When MgSnTe2 (R-3m) (at 1 GPa) is calculated with r2SCAN, the dilatation ΔV/V is -2.035 %.
We ran PBEsol on Mg5Se4Te (R3m) and found that its bulk elastic modulus is 45 GPa.
When Au2ZnGeS4 (I-42m, tetragonal) is calculated with r2SCAN50, the theoretical electronic band gap is 3.40 eV.
We ran r2SCAN-L on LaZnAl2Si (I4mm, tetragonal) and found that its DOS near E_F (about ±0.2 eV) is 0.494 states/eV per atom.